Calculated properties

crystal, space group, system, method, energy of substitution [eV]
Ti₂PtPdSi₂, No. 31, "arsenic on the silicon site (next to 1 Pd, 3 Pt and 5 Ti), 1 in 8", PBE, 0.68
MoP₂ (molybdenum diphosphide), No. 194, "vanadium on the molybdenum site, 1 in 8", PET-OMat-S (machine-learned potential), -0.12